{"formula": "cubic BaF2", "sg": "Fm-3m", "case": "+1.6% uniaxial strain along [111]", "xc": "DFT (PBE)", "energy relative to the unstrained structure [meV/atom]": 0.955, "uniaxial stress (tension positive) [GPa]": 0.960}
{"formula": "Hf6NbC4N3", "sg": "R3m, no. 160", "case": "-2% (11-20) biaxial strain", "xc": "PET-OMAD-S (machine-learned potential)", "energy relative to the unstrained structure [meV/atom]": 15.11, "mean biaxial stress (tension positive) [GPa]": -10.59}
{"formula": "CaCu5", "sg": "P6/mmm, no. 191", "case": "+0.5% (11-20) biaxial strain", "xc": "PET-OMat-S (machine-learned potential)", "energy relative to the unstrained structure [meV/atom]": 0.343, "mean biaxial stress (tension positive) [GPa]": 0.723}
{"formula": "TaSi3C4", "sg": "P3m1", "case": "+3% uniaxial strain along [11-20], other dimensions held", "xc": "PET-MAD-S 1.6 (machine-learned potential)", "energy relative to the unstrained structure [meV/atom]": 12.68, "uniaxial stress (tension positive) [GPa]": 11.71}